OFR2 gives C6H12AgN2O8 [P-1] (+2.4% (001) biaxial strain) a density of states within about 0.4 eV of the Fermi level of 0.097 states/eV per atom. HSE06 gives NiLa2Sb [Pnma] (uniaxial strain ε = +1% along [001]) a density of states within about 0.4 eV of the Fermi level of 0.622 states/eV per atom, an energy relative to the unstrained cell of 0.406 meV/atom and a uniaxial stress, positive in tension of 0.481 GPa. r2SCAN predicts that Sn2AuCo9 [P-3m1] has a density of states within about 0.4 eV of the Fermi level of 0.792 states/eV per atom, a spin polarisation near the Fermi level of -60.11 % and a largest spin moment on one atom of 2.107 μB. MS2 predicts that Nb3GeO6 [P6322] (+0.8% (0001) biaxial strain) has a density of states within about 0.4 eV of the Fermi level of 0.427 states/eV per atom. PBEsol gives Sb3Te4 [P63/m] (in the Sb3Se4 lattice) a density of states within about 0.4 eV of the Fermi level of 0.487 states/eV per atom. PBEsol predicts that ordered FeCoPd2As1.5P0.5 [Fmm2] has a density of states within about 0.4 eV of the Fermi level of 0.846 states/eV per atom. SCAN gives CrScO4 [I41/amd] (ferromagnetically ordered) a density of states within about 0.4 eV of the Fermi level of 0.306 states/eV per atom, a spin polarisation near the Fermi level of 99.90 % and a largest spin moment on one atom of 1.021 μB. BEEF-vdW gives IrGa6TeSe [P-6] (remark: doubtful) a density of states within about 0.4 eV of the Fermi level of 0.329 states/eV per atom. LDA predicts that PtCoFe10 [P-1] has a density of states within about 0.4 eV of the Fermi level of 0.775 states/eV per atom, a spin polarisation near the Fermi level of -16.61 % and a largest spin moment on one atom of 2.647 μB. SOGGA predicts that Ga6N3As2Sb [Cm] has a density of states within about 0.4 eV of the Fermi level of 0.087 states/eV per atom. HSE06 gives AuNi7Ag2Ca2 [Pm] a density of states within about 0.4 eV of the Fermi level of 0.647 states/eV per atom. r2SCAN predicts that ordered HfZrCSe0.5S0.5 [P3m1] (P3m1 chemical order, 5% hetero-pairs) has a density of states within about 0.4 eV of the Fermi level of 0.206 states/eV per atom and an energy relative to the P-6m2 order with 32% unlike pairs of 3.079 meV/atom. PBEsol predicts that VNb15 [Cmmm] has a density of states within about 0.4 eV of the Fermi level of 1.406 states/eV per atom. HISS gives Mo2W5Nb [I4/mmm] a density of states within about 0.4 eV of the Fermi level of 0.292 states/eV per atom. MS-PBEl gives ZrNbSe3Te [Pm] (+1.5% biaxial strain in the (001) plane) a density of states within about 0.4 eV of the Fermi level of 0.521 states/eV per atom. LDA gives HgCoF2 [R-3m] (up-up-down-down magnetic structure) a density of states within about 0.4 eV of the Fermi level of 0.876 states/eV per atom, a largest spin moment on one atom of 2.379 μB and an energy relative to the parallel start of 135.4 meV per Co atom. PBEsol gives ScAl2GeNO [R-3m] a density of states within about 0.4 eV of the Fermi level of 0.474 states/eV per atom. HSE06 predicts that W2MoCo2Ni7 [C2/m] (-3% biaxial strain in the (010) plane) has a density of states within about 0.4 eV of the Fermi level of 0.572 states/eV per atom. PBEsol predicts that Sc4TiMnCu6 [P-3m1] has a density of states within about 0.4 eV of the Fermi level of 0.979 states/eV per atom, a spin polarisation near the Fermi level of -13.53 % and a largest spin moment on one atom of 2.633 μB. PBEsol+SOC predicts that Ag2NiPd9 [P4/mmm] (-3% biaxial strain parallel to (001), zero out-of-plane strain) has a density of states within about 0.4 eV of the Fermi level of 1.197 states/eV per atom and a largest orbital moment on one atom, in size of 0.078 μB. PBEsol gives Al6Se3S2 [R-3m] (in the In6Se3S2 lattice) a density of states within about 0.4 eV of the Fermi level of 0.193 states/eV per atom. LDA gives SrSe2 [Pnma] (remark: doubtful: the k-mesh, or the interpolation on it, may be too coarse) a density of states within about 0.4 eV of the Fermi level of 0.057 states/eV per atom. PBEsol predicts that Cs2MoI3Br3 [P-3m1] has a density of states within about 0.4 eV of the Fermi level of 0.423 states/eV per atom, a spin polarisation near the Fermi level of 90.08 % and a largest spin moment on one atom of 1.663 μB. PBEsol gives Nb17O47 [P2/m] a density of states within about 0.4 eV of the Fermi level of 0.546 states/eV per atom.